First-principles data

I1 Li1 (P4/nmm)
functional: r2SCAN+D4
calculated lowest direct bandgap: 4.08 eV
observed: I1 Li1 (Fm-3m): band gap 5.9 eV

Mg6 Ni1 O8 (Fm3̄m)
functional: r2SCAN+U
modulus of elasticity in shear: 116 GPa
elastic modulus: 279 GPa

La5 O12 V2 (C2)
functional: r2SCAN+U
remark: the magnetic order is undecided
maximum local moment m_max: 0.75 μB
magnetic polarization J: 0.04 T
FM stabilisation energy against the most favourable competing order: 0.0 meV per magnetic atom

O6 Rh2 W1 (P4₂/mnm)
functional: a search for other structures (r2SCAN+U, from learned potentials' guesses)
energy of the lowest-lying other polymorph found by crystal structure prediction with respect to the given structure: 24 meV per atom

As2 K1 Mn2 (I4/mmm)
functional: phonons alone in PBEsol, with the spins held in order, at 300 K
remark: relaxed again to a volume 10% smaller than its try's
phonon contribution to the electrical resistivity at 300 K: 85.24 micro-ohm cm
phonon-limited electron MFP at 300 K: 4.0 nm

Ag1 As1 In2 Te2 (I4̄m2)
functional: r2SCAN+rVV10
phononic thermal conductivity κph parallel to the crystallographic a axis at 300 K from the BTE at the r2SCAN level: 2.31 W m⁻¹ K⁻¹
r2SCAN lattice thermal conductivity κL in the b direction at 300 K from the phonon Boltzmann equation: 2.31 W m⁻¹ K⁻¹
lattice thermal conductivity along the c axis at 300 K (BTE, r2SCAN): 1.28 W m⁻¹ K⁻¹
r2SCAN BTE mean free path Λ50 at 50% thermal conductivity accumulation at 300 K: 19.4 nm
mean κ_lat at 300 K with no phonon–isotope scattering (r2SCAN phonon BTE): 1.97 W m⁻¹ K⁻¹
four-phonon scattering rate of heat-carrying phonons normalized to their total rate at 300 K (Boltzmann equation, r2SCAN functional): 29.0 %

Cs1 Rb2 Te4 V1 (Pnma), temperature: 300
functional: r2SCAN+rVV10
lattice thermal conductivity along the c axis at 300 K (BTE, r2SCAN): 0.27 W m⁻¹ K⁻¹

BeSi6C6 (P-3m1), (01-19) surface
functional: r²SCAN
remark: may be polar
surface formation energy: 2.92 J m⁻²